Calculated properties

DFT-LDA predicts that Ag₃Rh (P6̄m2, #187) (remark: doubtful) has a spin polarisation near the Fermi level of -22.17 % and a largest spin moment on one atom of 0.329 μB. DFT (PBE) predicts that cubic BaRuO₃ has a spin polarisation near the Fermi level of -7.56 %. DFT (PBEsol) gives K₂CuBr₄ (P4/mmm, #123) (cell parameters taken from K₂PdBr₄) a spin polarisation near the Fermi level of 12.35 %.